{"formula": "cubic AlTiZr2 (110)", "sg": "Fm-3m", "case": "slab thickness = 4.8 Å", "xc": "TM", "remark": "doubtful", "E_vac − EF [eV]": 3.66}
{"formula": "CdSnSeTe", "sg": "R3m", "case": "sheet, 3 layers", "xc": "vdW-DF-C09", "density of states within about 0.2 eV of the Fermi energy [states/eV per atom]": 0.131}
{"formula": "NiCuAl4", "sg": "P-3m1", "case": "(10-10) surface, 9.8 Å film", "xc": "DFT (PBEsol)", "density of states within about 0.2 eV of the Fermi energy [states/eV per atom]": 0.418}
{"formula": "monoclinic Na2Te3Mo3O16", "sg": "C2", "case": "neutral V(O) (site 6 of 8), 24 atoms per supercell", "xc": "r²SCAN+rVV10", "remark": "doubtful: the result may have an error that comes from the set-up or the analysis", "largest single-site spin moment (m_max) [μB]": 0.479}
{"formula": "FePt3", "sg": "P4/mmm", "case": "Cr substituting for Pt (site 2 of 2), 1 in 24", "xc": "DFT (PBEsol)", "largest single-site spin moment (m_max) [μB]": 3.263}
{"formula": "orthorhombic TaMo2TiSi4", "sg": "Pmm2", "xc": "HSE06 hybrid DFT", "density of states within about 0.4 eV of the Fermi energy [states/eV per atom]": 0.353}
{"formula": "orthorhombic SnS (tin monosulfide)", "sg": "Amm2", "case": "Al(Sn) (4-fold site), 4.17% Al doping", "xc": "TM", "density of states within about 0.4 eV of the Fermi energy [states/eV per atom]": 0.127}
{"formula": "monoclinic IrCs4S4", "sg": "C2/m", "xc": "SevenNet-0 (machine-learned potential)", "remark": "not the ground state; doubtful: it relaxed to a cell whose proportions differ from the given one's by over 8%", "G_Hill [GPa]": 5.86, "isotropic Young's modulus in the Voigt–Reuss–Hill (VRH) scheme [GPa]": 15.47, "maximum phonon frequency at Γ (simulation cell) [cm⁻¹]": 349.1, "Poisson's ratio (Hill)": 0.319, "longitudinal sound speed in the polycrystalline material [km s⁻¹]": 2.313, "shear sound speed (polycrystalline) [km s⁻¹]": 1.192}
{"formula": "B2 cobalt monosilicide", "case": "Re(Co), 1 of 16 replaced", "xc": "HSE06 hybrid DFT", "substitution energy E_sub [eV]": 0.47}
{"formula": "orthorhombic Ir4FeRu (110)", "sg": "Pmmm", "case": "slab thickness = 6.5 Å", "xc": "HSE06 hybrid DFT", "remark": "doubtful: it includes the strain energy of another functional's geometry", "surface energy σ [J/m²]": 2.41}
{"formula": "1T-platinum diselenide", "case": "Y(Pt), 1 of 9 replaced", "xc": "SevenNet-0 (machine-learned potential)", "remark": "doubtful: it includes the strain energy of another functional's geometry", "substitution energy E_sub [eV]": -2.65}
{"formula": "Bi2O2Se", "sg": "C2/c", "case": "(100) surface, 8.3 Å film", "xc": "HSE06 hybrid DFT", "surface energy σ [J/m²]": 0.12}
{"formula": "cubic BiPdAs (001)", "sg": "P213", "case": "slab thickness = 12.7 Å", "xc": "SCAN+rVV10", "remark": "doubtful: it includes the strain energy of another functional's geometry", "surface energy σ [J/m²]": 0.77}
{"formula": "tetragonal CoTiSi", "sg": "P4/nmm", "case": "neutral Ti(Si), 24-atom host supercell, chemical potentials taken from the elemental phases", "xc": "DFT-LDA", "remark": "doubtful: it includes the strain energy of another functional's geometry", "formation energy [eV]": 2.74}
{"formula": "BaCaAu2", "sg": "Fm-3m", "case": "(110) surface, 10.7 Å film", "xc": "DFT (PBEsol)", "calculated Eg [eV]": 0.00}
{"formula": "rhombohedral LaH2Cl", "sg": "R-3m", "case": "two-dimensional crystal, 3-layer-thick film", "xc": "r²SCAN+D4", "remark": "doubtful: the cell may not be fully relaxed", "cleavage energy [J/m²]": 0.17}
{"formula": "rhombohedral GaCr3Mg2S8", "sg": "R-3m", "case": "neutral V(Mg), 28 atoms per supercell", "xc": "DFT (PBEsol)", "remark": "not the ground state", "net magnetic moment of the simulation cell (spin only) [μB]": 16, "largest single-site spin moment (m_max) [μB]": 2.642}
{"formula": "MgNbIrNi", "sg": "F-43m", "case": "Co substituting for Ir, 1 in 8", "xc": "DFT (PBEsol)", "density of states within about 0.4 eV of the Fermi energy [states/eV per atom]": 0.868}
{"formula": "hexagonal InZr5", "sg": "P-62m", "case": "Mo(Zr) (next to 2 In and 10 Zr), 1 of 30 replaced", "xc": "HSE06 hybrid DFT", "density of states within about 0.4 eV of the Fermi energy [states/eV per atom]": 0.633}
{"formula": "monoclinic Mn2Cl2BrI", "sg": "Cm", "case": "neutral V(Cl) (site 2 of 2), 24 atoms per supercell", "xc": "mBEEF", "net magnetic moment of the simulation cell (spin only) [μB]": 1, "largest single-site spin moment (m_max) [μB]": 4.566}
{"formula": "hexagonal Pd2AsTe (11-20)", "sg": "P-6m2", "case": "slab thickness = 7.9 Å", "xc": "WC", "density of states within about 0.2 eV of the Fermi energy [states/eV per atom]": 0.492}
{"formula": "tetragonal AlPd5Hf", "sg": "P4/mmm", "xc": "HSE06 hybrid DFT", "remark": "doubtful", "density of states within about 0.4 eV of the Fermi energy [states/eV per atom]": 0.148}
{"formula": "orthorhombic PbNbTa7", "sg": "Imm2", "xc": "DFT (PBEsol)", "V/N [Å3/atom]": 18.3}
{"formula": "monoclinic Zn2Cd3Te5 (010)", "sg": "Cm", "case": "slab thickness = 6.7 Å", "xc": "HSE06 hybrid DFT", "⟨dNN⟩ [Å]": 2.678, "distance between the top and bottom atomic planes of the slab [Å]": 4.948, "min. internuclear distance [Å]": 2.592}
{"formula": "Sr2PbO4-type cadmium stannate", "case": "Co(Sn), 1 of 4 replaced", "xc": "r2SCAN meta-GGA", "calculated largest energy gap near the Fermi level [eV]": 0.660, "calculated energy gap between occupied and unoccupied states [eV]": 0.660}
{"formula": "monoclinic Ag7Au4Sb (110)", "sg": "C2/m", "case": "slab thickness = 11.2 Å", "xc": "r²SCAN+D3(BJ)", "surface energy σ [J/m²]": 1.33}
{"formula": "cubic W2NbTa (110)", "sg": "Fm-3m", "case": "slab thickness = 4.5 Å", "xc": "HISS", "remark": "doubtful: it includes the strain energy of another functional's geometry", "surface energy σ [J/m²]": 3.39}
{"formula": "monoclinic BaAs2P", "sg": "C2/m", "xc": "HSE06 hybrid DFT", "calculated Eg [eV]": 0.96}
{"formula": "cubic AlCuRhSc (110)", "sg": "F-43m", "case": "slab thickness = 8.7 Å", "xc": "SG4", "E_vac − EF [eV]": 3.87}
{"formula": "cubic KTaO3 (potassium tantalate)", "sg": "Pm-3m", "case": "Ga(Ta), 1 of 8 replaced", "xc": "DFT-LDA", "remark": "doubtful: the moment doesn't fit the electron count, so bands are partly filled on this k-mesh", "net magnetic moment of the simulation cell (spin only) [μB]": 1.333, "largest single-site spin moment (m_max) [μB]": 0.111}
{"formula": "RaCoO6At", "sg": "P312", "case": "(11-20) surface, 5.2 Å film", "xc": "r²SCAN+rVV10", "surface energy σ [J/m²]": 0.71}
{"formula": "VGaO2", "sg": "R-3m", "case": "(11-20) surface, 4.1 Å film", "xc": "PET-MAD-S 1.6 (machine-learned potential)", "surface energy σ [J/m²]": 1.52}